Simulation summary

We ran r2SCAN on NaZnGa (Imm2) and found that its formation energy per atom is -0.1 eV per atom.

When PdSnSe2 (Pmn21, No. 31) is calculated with r²SCAN+rVV10, the bulk modulus is 83 GPa.